Simulation summary

[PBEsol on r2SCAN+rVV10 geometries] rutile cell of 8 TiO2 formula units in which 2 Al and 2 Sb occupy Ti sites, lowest arrangement found, stress-free, space group Cmmm, the ideal rutile cell's axes a ≤ b (remark: this method missed its lab check): clamped-ion permittivity ε∞,a = 5.15, bb component of the electronic dielectric tensor = 5.15, ε∞ along c = 6.33
[PBEsol on r2SCAN+rVV10 geometries] rutile TiO2 with 1 Sn for Ti in 8 formula units, (101) film clamped to the lattice of IrO2, space group P-1, the ideal rutile cell's axes (remark: this method missed its lab check; for one orientation of the dopants): clamped-ion permittivity ε∞,a = 7.09, bb component of the electronic dielectric tensor = 6.85, ε∞ along c = 8.09
[PBEsol on r2SCAN+rVV10 geometries] rutile-type TiO2 with 2 substitutional Al on the Ti sublattice and 1 vacancy on the O sublattice per 16-formula-unit cell, lowest arrangement found, (110) film at -2% biaxial strain, space group Fmm2, the ideal rutile cell's axes a ≤ b (remark: this method missed its lab check; the rutile cell can't hold a distortion that may lower it; for one orientation of the dopants): clamped-ion permittivity ε∞,a = 6.01, bb component of the electronic dielectric tensor = 6.01, ε∞ along c = 7.40
[DFT-LDA] SrTiO3 (perovskite, 8 f.u.) with Al-for-Ti substitution (×1) and interstitial H (×1), most stable configuration found, fully relaxed, P1 symmetry, pseudocubic a ≤ b ≤ c (remark: the same calculation in PBEsol on the r2SCAN+rVV10 structure missed its lab check): clamped-ion permittivity ε∞,a = 5.80, bb component of the electronic dielectric tensor = 5.74, ε∞ along c = 5.91
[PBEsol on r2SCAN+rVV10 geometries] TiO2:Si (rutile, 4 Si_Ti in 8 f.u.), Cm (No. 8), one SQS, σij = 0, ideal rutile frame with a ≤ b (remark: this method missed its lab check): clamped-ion permittivity ε∞,a = 5.30, bb component of the electronic dielectric tensor = 5.30, ε∞ along c = 6.19
[PBEsol on r2SCAN+rVV10 geometries] perovskite SrTiO3 with 1 Y for Ti and 1 Ta for Ti in 8 formula units, lowest arrangement found, stress-free, space group P1, pseudocubic axes a ≤ b ≤ c (remark: this method missed its lab check): clamped-ion permittivity ε∞,a = 5.47, bb component of the electronic dielectric tensor = 5.46, ε∞ along c = 5.24
[PBEsol on r2SCAN+rVV10 geometries] rutile TiO2 with 2 Al for Ti and 1 O vacancy in 16 formula units, lowest arrangement found, (101) film clamped to the lattice of MoO2, space group P1, the ideal rutile cell's axes (remark: this method missed its lab check; the rutile cell can't hold a distortion that may lower it; for one orientation of the dopants): clamped-ion permittivity ε∞,a = 5.56, bb component of the electronic dielectric tensor = 5.79, ε∞ along c = 7.32
[DFT-LDA] rutile-type TiO2 with 2 substitutional Al on the Ti sublattice and 1 vacancy on the O sublattice per 8-formula-unit cell, lowest-energy arrangement considered, -1% biaxial epitaxial strain, (100) film, SG P1, axes as in ideal rutile (remark: the same calculation in PBEsol on the r2SCAN+rVV10 structure missed its lab check): clamped-ion permittivity ε∞,a = 5.69, bb component of the electronic dielectric tensor = 5.58, ε∞ along c = 6.55
[PBEsol on r2SCAN+rVV10 geometries] perovskite SrTiO3 with 1 Al for Ti and 1 Ta for Ti in 8 formula units, lowest arrangement found, stress-free, space group Pm, pseudocubic axes a ≤ b ≤ c (remark: this method missed its lab check): clamped-ion permittivity ε∞,a = 5.71, bb component of the electronic dielectric tensor = 5.71, ε∞ along c = 5.86
[DFT (PBEsol)] 8-formula-unit CaTiO3 perovskite supercell with 2 Hf substituted for Ti, single SQS, zero stress, space group P21, pseudocubic axes with a ≤ b ≤ c (remark: the same calculation in PBEsol on the r2SCAN+rVV10 structure missed its lab check): clamped-ion permittivity ε∞,a = 5.68, bb component of the electronic dielectric tensor = 5.60, ε∞ along c = 5.48
[r2SCAN+rVV10] rutile TiO2, (110) film clamped to the lattice of MoO2, space group Imma, the ideal rutile cell's axes a ≤ b (remark: not checked against measurements; from finite fields, so perhaps 2-3% low): clamped-ion permittivity ε∞,a = 5.64, bb component of the electronic dielectric tensor = 5.64, ε∞ along c = 7.09
[PBEsol on r2SCAN+rVV10 geometries] perovskite SrTiO3/SrZrO3 (111) superlattice, period of 3 + 1 cation planes, relaxed to zero stress, P-1, pseudocubic frame with a ≤ b ≤ c (remark: this method missed its lab check): clamped-ion permittivity ε∞,a = 5.82, bb component of the electronic dielectric tensor = 5.79, ε∞ along c = 5.82
[DFT (PBEsol)] Be-doped rock-salt MgO (2 Be replacing Mg in 16 formula units), one quasi-random cell, (001) film clamped to the lattice of TiN, space group P1, pseudocubic axes a ≤ b (remark: the same calculation in PBEsol on the r2SCAN+rVV10 structure missed its lab check): clamped-ion permittivity ε∞,a = 3.20, bb component of the electronic dielectric tensor = 3.22, ε∞ along c = 3.19
[PBEsol on r2SCAN+rVV10 geometries] perovskite BaTiO3 with 7 Ca for Ba in 8 formula units, one quasi-random cell, stress-free, space group Pm, pseudocubic axes a ≤ b ≤ c (remark: this method missed its lab check): clamped-ion permittivity ε∞,a = 6.06, bb component of the electronic dielectric tensor = 5.71, ε∞ along c = 5.79
[DFT (PBEsol)] 8-formula-unit CaTiO3 perovskite supercell with 6 Sn substituted for Ti, single SQS, zero stress, space group P21, pseudocubic axes with a ≤ b ≤ c (remark: the same calculation in PBEsol on the r2SCAN+rVV10 structure missed its lab check): clamped-ion permittivity ε∞,a = 4.69, bb component of the electronic dielectric tensor = 4.60, ε∞ along c = 4.66
[DFT (PBEsol)] rutile TiO2–SiO2 with (110) superlattice ordering, 3 and 1 cation planes in turn, stress-free, space group Pmma, the ideal rutile cell's axes a ≤ b (remark: the same calculation in PBEsol on the r2SCAN+rVV10 structure missed its lab check; functionals give different space groups): clamped-ion permittivity ε∞,a = 6.29, bb component of the electronic dielectric tensor = 6.29, ε∞ along c = 7.72
[PBEsol on r2SCAN+rVV10 geometries] rutile TiO2 with 1 Si for Ti in 8 formula units, (101) film clamped to the lattice of RuO2, space group P-1, the ideal rutile cell's axes (remark: this method missed its lab check): clamped-ion permittivity ε∞,a = 6.85, bb component of the electronic dielectric tensor = 6.68, ε∞ along c = 8.05
[PBEsol on r2SCAN+rVV10 geometries] TiO2:Si (rutile, 1 Si_Ti in 8 f.u.), (001) layer, +2% equibiaxial strain, C2 space group, rutile aristotype axes a ≤ b (remark: this method missed its lab check): clamped-ion permittivity ε∞,a = 6.33, bb component of the electronic dielectric tensor = 6.33, ε∞ along c = 7.92
[PBEsol on r2SCAN+rVV10 geometries] rutile cell of 8 TiO2 formula units in which 1 Be and 2 Ta occupy Ti sites, lowest-energy configuration found, relaxed to zero stress, space group Cm, parent rutile axes with a ≤ b (remark: this method missed its lab check; the rutile cell is partly reconstructed): clamped-ion permittivity ε∞,a = 5.98, bb component of the electronic dielectric tensor = 6.23, ε∞ along c = 6.79
[PBEsol on r2SCAN+rVV10 geometries] defective BaTiO3 in the perovskite structure with 1 O vacancy and 2 Ti-site Ga per 8 f.u., lowest-energy configuration found, zero stress, space group P4mm, pseudocubic axes with a ≤ b ≤ c (remark: this method missed its lab check): clamped-ion permittivity ε∞,a = 5.86, bb component of the electronic dielectric tensor = 5.86, ε∞ along c = 5.23
[DFT-LDA] perovskite SrTiO3 with 1 In for Ti and 1 Ta for Ti in 8 formula units, lowest arrangement found, stress-free, space group Cm, pseudocubic axes a ≤ b ≤ c (remark: the same calculation in PBEsol on the r2SCAN+rVV10 structure missed its lab check; functionals give different space groups): clamped-ion permittivity ε∞,a = 5.59, bb component of the electronic dielectric tensor = 5.75, ε∞ along c = 5.75
[DFT (PBEsol)] rutile TiO2 with 2 Sc for Ti and 1 O vacancy in 8 formula units, lowest arrangement found, (001) film at +2% biaxial strain, space group Imm2, the ideal rutile cell's axes a ≤ b (remark: the same calculation in PBEsol on the r2SCAN+rVV10 structure missed its lab check): clamped-ion permittivity ε∞,a = 5.61, bb component of the electronic dielectric tensor = 5.61, ε∞ along c = 6.40
[DFT (PBEsol)] 8-formula-unit BaTiO3 perovskite supercell with 2 Zr substituted for Ti, unstressed Cm phase, single quasi-random configuration, pseudocubic frame with a ≤ b ≤ c (remark: the same calculation in PBEsol on the r2SCAN+rVV10 structure missed its lab check): clamped-ion permittivity ε∞,a = 5.63, bb component of the electronic dielectric tensor = 5.63, ε∞ along c = 5.31
[DFT-LDA] rutile-type TiO2 with 4 substitutional Al on the Ti sublattice and 2 vacancies on the O sublattice per 12-formula-unit cell, lowest arrangement found, stress-free, space group Pmma, the ideal rutile cell's axes a ≤ b (remark: the same calculation in PBEsol on the r2SCAN+rVV10 structure missed its lab check): clamped-ion permittivity ε∞,a = 5.11, bb component of the electronic dielectric tensor = 5.11, ε∞ along c = 6.00